niobium metal in Im-3m, pressurized to 8 GPa; PBEsol; density of electronic states g(E) within roughly 0.2 eV on either side of the Fermi level: 1.462 states/eV per atom; avg. Fermi velocity vF: 5.840 10⁵ m/s
B2 LaMg in Pm-3m; r2SCAN; density of electronic states g(E) within roughly 0.2 eV on either side of the Fermi level: 1.012 states/eV per atom; avg. Fermi velocity vF: 3.497 10⁵ m/s; isotropically averaged Drude plasma energy: 3.559 eV; mean ρ0 × λ over crystal directions: 16.10 10⁻¹⁶ Ω m²
AlB2-type zirconium diboride, biaxial ε∥ = +0.5%, (10-10) plane; PBE; density of electronic states g(E) within roughly 0.2 eV on either side of the Fermi level: 0.103 states/eV per atom
CN₂Zr₃ in I4/mmm; r2SCAN; density of electronic states g(E) within roughly 0.2 eV on either side of the Fermi level: 0.261 states/eV per atom; arithmetic mean of the Voigt and Reuss shear moduli: 175.5 GPa; Young's modulus (Voigt–Reuss–Hill average): 427.3 GPa; c11: 481.6 GPa; c12: 167.3 GPa; c13: 115.0 GPa